DFT-HSE06 predicts that MgCd$_{2}$HgSTe$_{3}$ (#6) has a calculated energy gap of 0.79 eV.

LAK gives GaB$_{2}$N$_{2}$As (#42) (remark: doubtful: it includes the strain energy of another functional's geometry) a formation enthalpy of -0.35 eV atom⁻¹.

DFT-PBEsol gives RuIrO$_{4}$ (#31) (+2.4% biaxial strain parallel to (001)) (remark: doubtful: the average over energy may be far from the value at the Fermi level itself, and can even change the other way) a density of states N(E) averaged over approximately E$_{F}$ ± 0.4 eV of 0.516 states/eV per atom.

MACE-MPA-0 (machine-learned potential) predicts that La$_{2}$YBiO$_{4}$Te$_{2}$ (#38) has a mean atomic volume of 21.2 Å^3/atom.

MACE-MPA-0 (machine-learned potential) gives CoPdTi$_{2}$ (#6) (remark: doubtful) a mean atomic volume of 14.6 Å^3/atom.

DFT-r2SCAN gives BaRhSO6 (P312) a ρ$_{calc}$ of 5.082 g/cm³, a nearest-neighbor distance averaged over all atoms of 1.820 angstrom, a cell parameter a of 4.936 angstrom, a unit cell dimension c of 5.703 angstrom and an average S-site bond length (6 nearest neighbors) of 1.677 angstrom.

DFT-r2SCAN predicts that Pd$_{3}$Tl$_{2}$SeS (#160) has a density of states N(E) averaged over approximately E$_{F}$ ± 0.2 eV of 0.559 states/eV per atom, a Voigt–Reuss–Hill shear modulus of 15.99 GPa, a VRH Young's modulus of 43.90 GPa, an elastic tensor component C$_{11}$ of 82.44 GPa, an elastic tensor component C$_{12}$ of 58.07 GPa and an elastic tensor component C$_{13}$ of 40.54 GPa.

evGW0@r2SCAN predicts that Sn$_{3}$ZrS$_{4}$Se$_{4}$ (#10) has a calculated minimum vertical band gap of 1.571 eV.

DFT-HSE06 predicts that φ-AgIn2 (I4/mcm) (+1.5% uniaxial strain along [001], other dimensions held) has a calculated energy gap of 0.00 eV. When unstrained AgIn2 (C16, I4/mcm) is measured, the band gap is 0 eV (a metal, no gap).

HISS predicts that GeZr2C2Sn (I-4m2) has a calculated energy gap of 0.00 eV.

DFT-PBEsol predicts that Fe$_{2}$Mn (#71) (remark: not the ground state; doubtful) has a formation enthalpy of 0.01 eV atom⁻¹.

SOGGA gives Y$_{4}$CuAuZn$_{2}$ (#25) a formation enthalpy of -0.43 eV atom⁻¹.